Computed values

Formula	Symmetry	experiment	Method	Result
ZnInGaS4	I-4	-	r²SCAN	hole effective mass in the ab plane 1.3 m₀; m*h,∥c 1.1 m₀
orthorhombic CoSe2	Pnnm	density 7.22 g/cm³ (hastite, calculated from X-ray cell)	r²SCAN	rigidity modulus 51.8 GPa; Young's modulus of elasticity 132 GPa; Poisson's ratio (μ) 0.28; mass density 6.90 g/cm³; bulk modulus (K) 99.3 GPa; universal anisotropy index (5G_V/GR + KV/KR − 6) 0.18
LaCoNi4	Cmmm	-	r²SCAN	magnitude of e²qQ/h at the Co site 52.2 MHz; highest pure quadrupole resonance frequency of cobalt 11.0 MHz
magnesium selenate	Cmcm	-	r²SCAN	elastic tensor component C11 215 GPa; elastic tensor component C12 53.1 GPa; elastic tensor component C13 37.8 GPa; elastic tensor component C22 109 GPa; elastic tensor component C23 31.7 GPa; elastic tensor component C33 91.8 GPa
C7H10N2	P2_1/c	-	r²SCAN+rVV10	H–N nearest-neighbor distance 1.01 Å; C–H nearest-neighbor distance 1.08 Å; nearest-neighbour C–C distance 1.39 Å
Zr3V4Fe2	P-1	-	r²SCAN	V–Fe nearest-neighbor distance 2.54 Å; nearest-neighbour Fe–Fe distance 2.55 Å; Zr–Fe nearest-neighbor distance 2.95 Å; Zr–V nearest-neighbor distance 2.95 Å
CuMnGeS4	Imma	-	r²SCAN	ρ × λ (worst axis) 33.1 ×10⁻¹⁶ Ω m²; spin polarisation of the current 15 %
Mg30MnVO32	P4/mmm	-	r²SCAN+U	m*h,∥c 20 m₀
Y2PdIn8	P4/mmm	-	r²SCAN	ρ × λ (worst axis) 27.2 ×10⁻¹⁶ Ω m²
CaMg14CoO16	P4/mmm	-	r²SCAN+U shifted to the HSE06 gap	direct absorption onset at α = 1 μm⁻¹ 5.67 eV; calculated absorption threshold measured from the band-gap energy 1.14 eV; direct absorption onset at α = 10 μm⁻¹ 6.06 eV; linear absorption coefficient (direct transitions, 589 nm) 0.00 per μm; ideal PCE at 0.5 μm absorber thickness (direct transitions only) 0.0 %
KGaPH	P3m1	-	r²SCAN	elastic tensor component C11 110 GPa; elastic tensor component C12 27.9 GPa; elastic tensor component C13 20.2 GPa; elastic tensor component C33 44.2 GPa; elastic tensor component C44 25.8 GPa; elastic tensor component C14 -14.2 GPa
Ca2Ir3Ge4	Cmce	-	r²SCAN	plasma energy 2.99 eV; r.m.s. Fermi speed 3.19 ×10⁵ m/s; bulk resistivity × electron mean free path 20.4 ×10⁻¹⁶ Ω m²; minimum plasma frequency 2.23 eV; maximum Drude plasma frequency 3.34 eV; resistivity–mean free path product along the best axis 16.8 ×10⁻¹⁶ Ω m²
Ca2IrCdN	P4/mmm	-	r²SCAN	DOS(EF) (with SOC) 0.25 per eV per atom
Ti2CrSi6	C222	-	r²SCAN	interband part of Im ε(ω) at a photon energy of 3 eV 19; interband part of Im ε(ω) at a photon energy of 5 eV 23
Cs2Yb2AsP	P4mm	-	r²SCAN+rVV10	interband ε2 averaged over 800–2500 nm 4.7
Ba2GeS4	Pnma	-	r²SCAN+rVV10	splitting of the top two valence bands 0.00 eV